Calculated properties

Task: estimate the r2SCAN result for Hf$_5$Nb$_3$ [Pmma].
Answer: energy of formation 0.0 eV/atom

Task: estimate the HSE06 result for BaBe(CO$_3$)$_2$ [I$\bar{4}$2d].
Answer: computed least direct gap 6.61 eV, density 3.53 g/cm³ and energy above competing phases 28 meV/atom

Task: estimate the r2SCAN result for LiPaUO$_6$ [C2/c].
Answer: density 8.55 g/cm³, energy above competing phases 11 meV/atom and cohesive energy 6.73 eV/atom

Q: What does r2SCAN+U give for Bi2FeO5 [P4212]?
A: The energy of formation is -1.3 eV/atom.